Computed values

Within PET-OMAD-S (machine-learned potential), Nb₅WMo₄ intermetallic (P4/mmm) (remark: without LO-TO splitting) is found to have a highest optical phonon frequency at Γ of 246 cm⁻¹.